Simulation summary

Na4TeO5 (P-1), under an applied pressure of 8 GPa by DFT (PBE) → electron band mass 0.46 m0
Zr2SrBaO6 (Imm2), under an applied pressure of 16 GPa by DFT (r2SCAN) → electron band mass 0.65 m0
NaGeI3 (R3m) by DFT (r2SCAN) → electron band mass 0.27 m0
anatase-type SnO2, under an applied pressure of 9 GPa by DFT (LDA) → electron band mass 0.24 m0 [experimental value: SnO2 (P42/mnm) at ambient pressure: electron mass 0.3 m_e (density-of-states)]
MnGeO4 (Cmmm), +1% (001) biaxial strain by DFT (PBE) → electron band mass 0.42 m0
Zn3S2Se (P3m1), (11-20) biaxial strain, ε∥ = +2.4%, ε⊥ = 0 by GLLB-SC → electron band mass 0.16 m0
Ge2SeTe, 2D sheet, in-plane uniaxial ε = -1%, ⊥ shortest lattice translation by LDA+SOC (remark: doubtful) → electron band mass 0.17 m0
Ga3PO7 (R3m), +2% biaxial strain in the (0001) plane by DFT (PBE) → electron band mass 0.32 m0